{"compound": "Hf(NMe2)4 adsorbed on fluorinated wurtzite ZnO(0001), with 5.6 bridging F per nm²", "system": "0.92 intact molecules per nm²", "method": "r²SCAN+rVV10", "remark": "the gap nearly closes, so it's sensitive to the cell and method; the slab has an unscreened polarization field; a bond of the surface opens", "shortest bond from adsorbate Hf to surface F [Å]": 2.17, "shortest bond from adsorbate N to surface Zn [Å]": 2.03, "largest change in Hf-N bond length on adsorption [Å]": 0.202, "largest change in C-N bond length on adsorption [Å]": 0.026}